Simulation summary

compound	symmetry	case	method	remark	result
ordered Hf$_{0.75}$Zr$_{0.25}$Se$_{0.75}$Te$_{1.25}$	P3m1, #156	at 3 GPa	HSE06+D3(BJ)	-	DOS within ~0.4 eV of E$_F$ 0.178 states/eV per atom
AgLa$_4$S$_7$	C2/m, #12	+1.2% biaxial strain in the (010) plane	DFT-PBEsol	doubtful: a missing or small moment may come from starting with too little spin, or none	DOS within ~0.4 eV of E$_F$ 0.059 states/eV per atom
GaAl$_2$CuMo$_2$	I4/mmm, #139	-	DFT-PBEsol	-	DOS within ~0.4 eV of E$_F$ 0.562 states/eV per atom
Co$_2$IrTi$_3$	P-3m1, #164	-	TASK	-	DOS within ~0.4 eV of E$_F$ 0.532 states/eV per atom; spin polarization around the Fermi energy 57.01 %; maximum spin magnetic moment on a single atom 1.610 μ_B